LDA gives Nb₂MoTaHf₂ in #74 (remark: doubtful: it includes the strain energy of another functional's geometry) a ΔE_mix vs. P4/nmm HfTaNb and P4/nmm HfMoNb of 14.55 meV per atom.